Simulation summary

compound; symmetry; case; method; remark; result
CoPt; -; slab cut parallel to the (110) plane, approximately 11 Å thick, with Si on the outermost Pt sites; PBEsol; -; "mean distance to the nearest neighbour 2.498 Å; height between the outermost atoms 9.131 Å; distance from a replaced site to the nearest atom of the rest of the film 2.406 Å"
CaSi2Zn2; Imm2, #44; neutral Si self-interstitial, 25-atom supercell, elemental reference states; PET-OMAD-S (machine-learned potential); -; defect formation energy 2.3 eV
GeN4Si2; Imma, #74; substitutional O impurity at the N site (next to 1 Ge and 3 Si), sublattice concentration 1/16; MACE-MPA-0 (machine-learned potential); -; substitution energy -1.8 eV
GeInO7ScSi; P1, #1; -; RPBE; doubtful: it includes the strain energy of another functional's geometry; energy of formation -2.2 eV per atom
Al2InN5Sc2; Cm, #8; neutral vacant N site (next to 2 Al, 2 In and 2 Sc), 30-atom supercell, elemental reference states; r2SCAN; doubtful: it includes the strain energy of another functional's geometry; defect formation energy 3.4 eV
Pb2SeSnTe2; Imm2, #44; -; PBE; doubtful: the gap is so narrow that the bands may be inverted; hole mass (harmonic mean over directions) 0.089 m_e
Zn2HfGeO6; R3; -; PBEsol; -; "mean electronic relative permittivity 4.681; long-wavelength refractive index (mean over directions) 2.164; birefringence (extraordinary less ordinary index) -0.031"
Al5As4P; R3m, #160; (11-20)-oriented surface, 8.0 Å thin film; MS2; doubtful: it includes the strain energy of another functional's geometry; surface energy 0.9 J/m²
As2GaIn3Sb2; R3m, #160; neutral As antisite on the In site (next to 3 As and 1 Sb), cell size N_atoms = 32; AM05; -; "net spin moment of the cell 0.001 μB; largest spin moment on one atom 0.000 μB"
w-BN; P63mc; Si substituting for B, 1 in 18; PBE+D3; doubtful; "net spin moment of the cell 0.185 μB; largest spin moment on one atom 0.014 μB"
MoSe4Ta; P-6m2, #187; substitutional Cl impurity at the Se site (next to 3 Ta), sublattice concentration 1/16; vdW-DF2; doubtful: it includes the strain energy of another functional's geometry; substitution energy -1.3 eV
GaInN4Sc2; P3m1, #156; neutral Ga antisite on the In site, 32-atom supercell, elemental reference states; MACE-MPA-0 (machine-learned potential); -; defect formation energy -1.1 eV